First-principles data

Q: What does r²SCAN give for Sc$_2$AgS (Cmcm)?
A: The magnetic moment is 0.00 μB/atom.

Task: estimate the r2SCAN+rVV10 result for Ruddlesden–Popper Sr$_3$Ti$_2$O$_7$.
Answer: magnetic moment 0.00 μB/atom

Task: estimate the r²SCAN result for BiRu$_2$O$_7$ (I2$_1$2$_1$2$_1$).
Answer: magnetic moment 0.00 μB/atom

Task: estimate the HSE06 result for CaSi(BO$_3$)$_2$ (R$\bar{3}$).
Answer: magnetic moment 0.00 μB/atom

Task: estimate the r²SCAN result for Er$_2$UCo$_2$ (C2/m) (remark: 4f moments left out; the magnetic order is undecided).
Answer: magnetic moment 0.12 μB/atom

Task: estimate the HSE06 result for wolframite-type MnMoO$_4$ (P2/c).
Answer: magnetic moment 0.00 μB/atom

Q: What does r²SCAN give for Zr$_4$Co$_7$Ga$_6$ (Im$\bar{3}$m)?
A: The magnetic moment is 0.00 μB/atom.

Q: What does r²SCAN give for Ti$_3$Nb$_2$Mo (P2$_1$/m)?
A: The magnetic moment is 0.00 μB/atom.

Task: estimate the r²SCAN result for KTb$_2$CuS$_4$ (Cmcm) (remark: 4f moments left out).
Answer: magnetic moment 0.00 μB/atom

Q: What does HSEsol give for Al2SbAs (P-4m2)?
A: The magnetic moment is 0.00 μB/atom.

Task: estimate the r²SCAN result for HfZr3C2 (P-3m1).
Answer: magnetic moment 0.00 μB/atom

Q: What does HSE06 give for AgCuZnGeS$_4$ (I$\bar{4}$)?
A: The magnetic moment is 0.00 μB/atom.

Q: What does r2SCAN+U give for NiMnIn2O6 (P21/c)?
A: The magnetic moment is 0.50 μB/atom.

Task: estimate the r²SCAN result for Ba5(BO3)3(CN) (C2221).
Answer: magnetic moment 0.00 μB/atom

Task: estimate the r2SCAN+U result for Na$_3$TlFe$_2$O$_6$ (C2/m).
Answer: magnetic moment 0.00 μB/atom

Task: estimate the r²SCAN result for CaAl$_2$O$_4$ (P2$_1$/m).
Answer: magnetic moment 0.00 μB/atom